ZnAuPd₂, (110)-cut slab, roughly 9 Å in thickness, outermost Au sites occupied by Ag by r²SCAN => work function 4.67 eV
orthorhombic Mo₆Nb₅Ti [No. 71], (001) face, t_film = 13.5 Å by vdW-DF3-opt2 => work function 4.78 eV
tetragonal Al₃Cu₄W [No. 123], (110) face, t_film = 9.7 Å by r²SCAN => work function 4.45 eV
rhombohedral Ga₂ZnRuSc₄ [No. 166], (101̄0) face, t_film = 4.0 Å by PBEsol => work function 3.43 eV
MgMnAu2, (110) film, about 9 Å thick by r²SCAN => work function 4.22 eV
tetragonal GaPt₄Sc₅ [No. 123], (110) face, t_film = 9.3 Å by PBEsol => work function 3.79 eV
tetragonal Ni₄CoSi₁₀ [No. 87], (101) face, t_film = 9.1 Å by HSE06 => work function 5.04 eV
Pd5Sn [C2/m], (100) surface, 4.1 Å film by r²SCAN => work function 4.57 eV
monoclinic Pt₄Rh₃Cr₂ [No. 12], (100) face, t_film = 8.1 Å by PBEsol (remark: not the ground state) => work function 4.60 eV
Mo₅V₆Ti, (010)-cut slab, approximately 13 Å thick, {110} in cubic notation, with manganese replacing the outermost vanadium by PBEsol => work function 4.60 eV
V4Ru4Ir5 [I4/m], (100) surface, 14.5 Å film by HSE12s => work function 4.61 eV
Hf3PtS4Te4 [P2/m], sheet, 1 layer by r²SCAN+D3(BJ)-ATM => work function 4.97 eV
rhombohedral Au₂Co₃Ta₂ [No. 166], (0001) face, t_film = 19.9 Å by BEEF-vdW (remark: doubtful: the cells may be in different spin or electronic states, so their differences needn't come from the stated change) => work function 5.19 eV
TmAuSn [F-43m], (110) surface, 4.7 Å film by PBEsol => work function 3.49 eV
tetragonal In₂SbSe [No. 123], (110) face, t_film = 14.8 Å by r²SCAN+D4+SOC (remark: doubtful) => work function 4.40 eV
hexagonal In₃Au₂ [No. 194], (0001) face, t_film = 13.2 Å by vdW-DF => work function 3.62 eV
quaternary Heusler SnCoRhMn, (110) face, t_film = 8.6 Å by MS-B86bl => work function 4.40 eV
Fe2Ni7 [P-31m], (0001) surface, 6.0 Å film by r²SCAN+rVV10 => work function 4.90 eV
monoclinic CuAl [No. 11], (010) face, t_film = 8.0 Å by vdW-DF-C09 => work function 4.53 eV
hexagonal Al₃Rh [No. 194], (112̄0) face, t_film = 10.6 Å by HSE06 => work function 4.62 eV
Co2PtNi2Al5, (101) film, about 8 Å thick (on the ordered crystal's own axes) by HSE06 (remark: doubtful) => work function 4.13 eV
tetragonal NbZr₄N₄ [No. 87], (100) face, t_film = 3.5 Å by r²SCAN+D3(BJ)+SOC => work function 2.77 eV
cubic PtGe₂ [No. 225], (110) face, t_film = 10.6 Å by r²SCAN => work function 4.78 eV
Y5Ag [P4/mmm], (101) surface, 13.6 Å film by PBEsol => work function 3.06 eV